{"compound": "MnP-type CrP", "system": "(001) surface plane, 11.8 Å film", "method": "GGA-PBEsol", "remark": "doubtful", "work function φ [eV]": 4.89}
{"compound": "CaF2-type CoSi2", "system": "(111) surface plane, 18.4 Å film", "experiment": "CoSi2 (Fm-3m): work function = 4.4 eV", "method": "optB86b-vdW", "work function φ [eV]": 5.24}
{"compound": "In1 Te1", "system": "thin (110)-oriented layer, about 11 Å thick, with Ge for the outermost In", "method": "GGA-PBE", "work function φ [eV]": 4.49}
{"compound": "C2 Mo1 Ta1", "space_group": "P-6m2", "system": "(11-20) surface plane, 5.9 Å film", "method": "r²SCAN", "work function φ [eV]": 4.15}